Calculated properties

| Formula | Symmetry | System | Theory | DOS within ~0.2 eV of EF [states/eV per atom] | ⟨vF⟩ [10⁵ m/s] | Hill shear modulus [GPa] | Modulus of elasticity (Hill average) [GPa] | C11 [GPa] | C12 [GPa] |
|---|---|---|---|---|---|---|---|---|---|
| PtSe2 | P-3m1 | on the lattice of PtS2 | PBE+D3(BJ) | 0.281 | 5.347 | 64.48 | 169.1 | 273.7 | 117.4 |